{"formula": "Hf2Zr3N4", "sg": "No. 164", "case": "under an applied pressure of 3 GPa", "xc": "r2SCAN meta-GGA", "volume change [%]": -1.268}
{"formula": "Ni9Al2Si", "sg": "No. 123", "case": "under an applied pressure of 1.5 GPa", "xc": "r2SCAN meta-GGA", "volume change [%]": -0.687}
{"formula": "Kr", "sg": "No. 194", "case": "under an applied pressure of 1.5 GPa", "xc": "HSE06+D3", "volume change [%]": -27.63}
{"formula": "WFe3Si2", "sg": "No. 123", "case": "under an applied pressure of 3 GPa", "xc": "r2SCAN meta-GGA", "volume change [%]": -0.998}
{"formula": "PbMgS2", "sg": "No. 156", "case": "under an applied pressure of 8 GPa", "xc": "r2SCAN meta-GGA", "volume change [%]": -13.71}
{"formula": "BaIrRhO6", "sg": "No. 149", "case": "under an applied pressure of 4 GPa", "xc": "r2SCAN meta-GGA", "volume change [%]": -4.433}
{"formula": "CaO2", "sg": "No. 139", "case": "under an applied pressure of 12 GPa", "xc": "HSE06 hybrid DFT", "volume change [%]": -11.47}
{"formula": "Te2Se", "sg": "No. 160", "case": "under an applied pressure of 1.5 GPa", "xc": "HSE06+D3", "volume change [%]": -5.816}
{"formula": "Al6NP4As", "sg": "P3m1", "case": "at 6 GPa", "xc": "HSE06 hybrid DFT", "volume change [%]": -5.495}
{"formula": "AgCuCl6", "sg": "No. 148", "case": "under an applied pressure of 1.5 GPa", "xc": "r2SCAN meta-GGA", "volume change [%]": -5.133}
{"formula": "B6NP4As", "sg": "P3m1", "case": "at 10 GPa", "xc": "HSE06 hybrid DFT", "volume change [%]": -4.872}
{"formula": "FeCo2PtN", "sg": "No. 123", "case": "under an applied pressure of 12 GPa", "xc": "DFT (PBEsol)", "volume change [%]": -4.098}
{"formula": "Li2ThBi2", "sg": "P-3m1", "case": "at 2 GPa", "xc": "HSE06 hybrid DFT", "volume change [%]": -4.458}
{"formula": "YCuSi", "sg": "No. 129", "case": "under an applied pressure of 6 GPa", "xc": "r2SCAN meta-GGA", "volume change [%]": -5.220}
{"formula": "Au6Al", "sg": "R-3", "case": "at 5 GPa", "xc": "r2SCAN meta-GGA", "volume change [%]": -3.796}
{"formula": "SrPtGa2Si", "sg": "No. 107", "case": "under an applied pressure of 7.5 GPa", "xc": "r2SCAN meta-GGA", "volume change [%]": -7.160}
{"formula": "FeCoPt", "sg": "No. 194", "case": "under an applied pressure of 3 GPa", "xc": "DFT (PBEsol)", "volume change [%]": -1.206}
{"formula": "Nb3W4Mo", "sg": "No. 139", "case": "under an applied pressure of 2.5 GPa", "xc": "r2SCAN meta-GGA", "volume change [%]": -0.944}
{"formula": "Ga2SiGeO6", "sg": "No. 157", "case": "under an applied pressure of 12 GPa", "xc": "HSE06 hybrid DFT", "volume change [%]": -7.074}
{"formula": "SbSO", "sg": "I4/mmm", "case": "at 2 GPa", "xc": "r2SCAN meta-GGA", "volume change [%]": -2.292}
{"formula": "Ti3Mo4", "sg": "No. 139", "case": "under an applied pressure of 5 GPa", "xc": "r2SCAN meta-GGA", "volume change [%]": -2.604}
{"formula": "TiTaNbN3", "sg": "No. 156", "case": "under an applied pressure of 6 GPa", "xc": "r2SCAN meta-GGA", "volume change [%]": -1.806}
{"formula": "Fe2Ni9As", "sg": "No. 123", "case": "under an applied pressure of 7.5 GPa", "xc": "DFT (PBEsol)", "volume change [%]": -3.174}
{"formula": "Fe3Co3Pd2", "sg": "No. 99", "case": "under an applied pressure of 3 GPa", "xc": "DFT (PBEsol)", "volume change [%]": -1.373}
{"formula": "Sr3In2O4Te2", "sg": "No. 166", "case": "under an applied pressure of 4.5 GPa", "xc": "rVV10", "volume change [%]": -7.010}
{"formula": "Hg7S2Te5", "sg": "No. 160", "case": "under an applied pressure of 2 GPa", "xc": "r2SCAN meta-GGA", "volume change [%]": -4.099}
{"formula": "CoPd2PtTe6", "sg": "R-3", "case": "at 1.5 GPa", "xc": "r2SCAN meta-GGA", "volume change [%]": -1.962}
{"formula": "stillwellite-type PbBPO5", "case": "under an applied pressure of 3 GPa", "xc": "HSE06 hybrid DFT", "volume change [%]": -2.849}
{"formula": "Sr2HfTiSe6", "sg": "No. 99", "case": "under an applied pressure of 1.5 GPa", "xc": "r2SCAN meta-GGA", "volume change [%]": -2.939}
{"formula": "ZnAu2Ga", "sg": "No. 194", "case": "under an applied pressure of 10 GPa", "xc": "r2SCAN meta-GGA", "volume change [%]": -6.806}
{"formula": "Fe2Pd9Bi", "sg": "No. 139", "case": "under an applied pressure of 5 GPa", "xc": "DFT (PBEsol)", "remark": "not the ground state", "volume change [%]": -2.542}
{"formula": "Ga7AlTeSe7", "sg": "No. 156", "case": "under an applied pressure of 4 GPa", "xc": "HSE06+D3", "volume change [%]": -10.82}